Computed values

Within r2SCAN+U, U3WO9(OH)3 [R3] is found to have a density ρ of 7.22 g/cc.
Within DFT (r2SCAN), Pd3Ho2Sb2 [Pn-3m, No. 224] is found to have a density ρ of 9.98 g/cc, an energy relative to competing phases of 135 meV atom⁻¹ and a Fermi-level density of states of 0.24 per eV per atom.
Within DFT (r2SCAN), Zr6BeGa3 [Amm2] is found to have a density ρ of 6.57 g/cc, an energy relative to competing phases of 41 meV atom⁻¹, a cohesive energy per atom of 5.11 eV per atom and a Fermi-level density of states of 0.98 per eV per atom.
Li2NaF6 [C2/m, No. 12] was studied in r2SCAN+rVV10, where its density ρ equals 2.53 g/cc, its energy relative to competing phases equals 39 meV atom⁻¹ and its cohesive energy per atom equals 3.15 eV per atom.
monoclinic iron(III) niobate [P2/c, No. 13] was studied in DFT (r2SCAN), where its density ρ equals 5.21 g/cc, its energy relative to competing phases equals 48 meV atom⁻¹ and its cohesive energy per atom equals 6.09 eV per atom.
Within DFT (PBE), CaNa2Sb2 [P42/mnm, No. 136] is found to have a density ρ of 3.61 g/cc, an energy relative to competing phases of 60 meV atom⁻¹, a cohesive energy per atom of 2.44 eV per atom and a Fermi-level density of states of 0.12 per eV per atom.
Within r2SCAN+rVV10, Rb2CsAs [Fm-3m, No. 225] is found to have a density ρ of 4.17 g/cc, an energy relative to competing phases of -6 meV atom⁻¹ and a cohesive energy per atom of 1.82 eV per atom.
GaI3 [P21/c] was studied in r2SCAN+D4, where its density ρ equals 4.48 g/cc and its energy relative to competing phases equals -119 meV atom⁻¹. Experimentally, GaI3 (P21/c) has a density of 4.5 g/cm³ (monoclinic, 298 K).
TiAuIn [P-62m] was studied in DFT (r2SCAN), where its density ρ equals 10.59 g/cc, its energy relative to competing phases equals 73 meV atom⁻¹, its cohesive energy per atom equals 3.81 eV per atom and its Fermi-level density of states equals 0.77 per eV per atom.
Ag2KPO4 [I-42m, No. 121] was studied in r2SCAN+rVV10, where its density ρ equals 5.16 g/cc, its energy relative to competing phases equals -4 meV atom⁻¹ and its cohesive energy per atom equals 4.43 eV per atom.
CoSr2SbO6 [C2/m, No. 12] was studied in DFT (PBE), where its density ρ equals 5.84 g/cc, its energy relative to competing phases equals 77 meV atom⁻¹ and its cohesive energy per atom equals 4.87 eV per atom.
Within r2SCAN+rVV10, Na2PtSe2 [Cmc21] is found to have a density ρ of 6.01 g/cc, an energy relative to competing phases of -27 meV atom⁻¹ and a cohesive energy per atom of 3.70 eV per atom.